DFT results

PBE+D3(BJ) predicts that Sn2Mo2S7Se in Pm has a volume per atom of 20.2 Å3/atom.